| formula | functional | remark | ΔH(298 K) of reaction [eV] |
|---|---|---|---|
| reaction MoH2(EtCp)2(g) + 4 CH3CH(CH3)OH(g) → Mo(s) + 4 CH3C(CH3)O(g) + 7 C2H4(g) | ωB97M-V with measured sublimation enthalpies | this method missed its lab check | 4.32 |
| reaction Rh(EtCp)(CO)2(g) + 7 O2(g) → Rh(s) + 7 CO2(g) + 2 CO(g) + 9/2 H2(g) | ωB97M(2) with measured sublimation enthalpies | the same calculation in ωB97M-V missed its lab check | -27.76 |
| the reaction Ru(C2H5)Cp(CO)2(g) + 7/2 N2H4(g) → Ru(s) + 7 HCN(g) + 2 CO(g) + 17/2 H2(g) | ωB97M(2) with measured sublimation enthalpies | the same calculation in ωB97M-V missed its lab check | 6.74 |